First-principles data

initially clean a-Al2O3 after O → 2 F exchange at 2.7 O sites per nm², 1.11 nm² cell by r2SCAN+rVV10 (remark: a rebuilt layer, which a real surface needn't reach; one patch of a glass that a learned potential made; the slab may be too thin) → q_F from Bader charge analysis, averaged over added F with 2 Al in the first coordination shell -0.91 e, mean F-Al bond length for added F bonded to 2 Al 1.871 Å
amorphous HfO2 with an initial OH coverage of 6.7 nm⁻², after substitution of 0.8 OH/nm² by Cl, 1.20 nm² cell by r2SCAN+rVV10 (remark: one patch of a glass that a learned potential made) → q_Cl from Bader charge analysis, averaged over added Cl with 1 Hf in the first coordination shell -0.73 e, mean Cl-Hf bond length for added Cl bonded to 1 Hf 2.503 Å
Si(111), with one Cl on each top Si atom, after replacing 5.2 Cl per nm² by F, 1.15 nm² cell by r2SCAN+rVV10 → q_F from Bader charge analysis, averaged over added F with 1 Si in the first coordination shell -0.87 e, mean F-Si bond length for added F bonded to 1 Si 1.603 Å
Si0.5Ge0.5(100), with OH on each dimer's Si and H on its Ge, on alternate sides of the row, after replacing 2.4 OH per nm² by F, 1.23 nm² cell by r2SCAN+rVV10 (remark: one random arrangement of the alloy) → q_F from Bader charge analysis, averaged over added F with 1 Si in the first coordination shell -0.88 e, mean F-Si bond length for added F bonded to 1 Si 1.611 Å
AlN(10-10), with one NH2 on each top Al and one H on each top N, after replacing 1.1 NH2 per nm² by F, 0.93 nm² cell by r2SCAN+rVV10 → q_F from Bader charge analysis, averaged over added F with 1 Al in the first coordination shell -0.90 e, mean F-Al bond length for added F bonded to 1 Al 1.693 Å
initially bare β-Si3N4(10-10), after adsorbing 4.5 HF per nm², 1.32 nm² cell by r2SCAN+rVV10 (remark: a rebuilt layer, which a real surface needn't reach) → q_F from Bader charge analysis, averaged over added F with 1 Si in the first coordination shell -0.87 e, mean F-Si bond length for added F bonded to 1 Si 1.587 Å
GaN(0001), with OH on three in four of the top Ga atoms and H2O on the rest, after adsorbing 5.7 HF per nm², 1.05 nm² cell by r2SCAN+rVV10 (remark: a rebuilt layer, which a real surface needn't reach; the polar slab has an unscreened field; the starting surface has a lower form) → q_F from Bader charge analysis, averaged over added F with 1 Ga in the first coordination shell -0.78 e, mean F-Ga bond length for added F bonded to 1 Ga 1.847 Å
initially bare C-type (bixbyite) In2O3(111) after HBr adsorption to a surface coverage of 3.4 per square nanometer, 1.78 nm² cell by r2SCAN+rVV10 → q_H from Bader charge analysis, averaged over added H with 1 O in the first coordination shell 0.60 e, mean H-O bond length for added H bonded to 1 O 0.982 Å
initially clean TiN(100) with 8.4 nm⁻² N exchanged for O, 0.71 nm² cell by r2SCAN+rVV10 → q_O from Bader charge analysis, averaged over added O with 5 Ti in the first coordination shell -1.46 e, mean O-Ti bond length for added O bonded to 5 Ti 2.176 Å
surface obtained by adsorbing 0.9 HBr per nm² on the bare (101) face of anatase TiO2, 1.16 nm² cell by r2SCAN+rVV10 → q_H from Bader charge analysis, averaged over added H with 1 O in the first coordination shell 0.62 e, mean H-O bond length for added H bonded to 1 O 0.977 Å
clean Ag(100) surface after uptake of 12.0 Cl atoms/nm², 1.33 nm² cell by r2SCAN+rVV10 (remark: a rebuilt layer, which a real surface needn't reach) → q_Cl from Bader charge analysis, averaged over added Cl with 4 Ag in the first coordination shell -0.55 e, mean Cl-Ag bond length for added Cl bonded to 4 Ag 2.667 Å
initially bare Cu(100), after adsorbing 15.8 H per nm², 1.01 nm² cell by r2SCAN+rVV10 (remark: a rebuilt layer, which a real surface needn't reach) → q_H from Bader charge analysis, averaged over added H with 3 Cu in the first coordination shell -0.31 e, mean H-Cu bond length for added H bonded to 3 Cu 1.710 Å
initially bare Ru(0001), after adsorbing 7.9 H per nm², 0.76 nm² cell by r2SCAN+rVV10 → average net charge from Bader analysis per added H atom in the fcc hollow position, coordinated by 3 Ru -0.28 e, mean bond length d_H–Ru of an fcc-site H adatom bonded to 3 Ru 1.888 Å
initially bare amorphous InGaZnO4, after adsorbing 7.7 HBr per nm², 1.16 nm² cell by r2SCAN+rVV10 (remark: a rebuilt layer, which a real surface needn't reach; one patch of a glass that a learned potential made) → q_Br from Bader charge analysis, averaged over added Br with 1 Ga in the first coordination shell -0.52 e, mean Br-Ga bond length for added Br bonded to 1 Ga 2.287 Å
hydroxylated rutile SnO2(110), with 4.7 terminal OH and 4.7 bridging OH per nm², after adsorbing 3.1 HCl per nm², 1.29 nm² cell by r2SCAN+rVV10 (remark: sensitive to the slab's thickness) → q_Cl from Bader charge analysis, averaged over added Cl with 1 Sn in the first coordination shell -0.62 e, mean Cl-Sn bond length for added Cl bonded to 1 Sn 2.419 Å
clean Mo(100) surface after uptake of 10.1 Cl atoms/nm², 0.79 nm² cell by r2SCAN+rVV10 (remark: r2SCAN+rVV10's magnetism here may be an artefact) → q_Cl from Bader charge analysis, averaged over added Cl with 2 Mo in the first coordination shell -0.54 e, mean Cl-Mo bond length for added Cl bonded to 2 Mo 2.424 Å